Formula	Symmetry	Case	Functional	Remark	Result
GaTe	-	two-dimensional (2D) nanosheet, both in-plane lattice constants changed by +1%	DFT-PBEsol	without LO-TO splitting	top zone-centre optical mode 286 cm^-1
LaY₄N₅	R-3m, no. 166	-	DFT-HSE06	-	calculated energy gap 1.0 eV